Simulation summary

[r2SCAN] Fe5Ni (P4/mmm), +3% uniaxial strain along [001] (remark: not the ground state): volume = 11.9 Å³/atom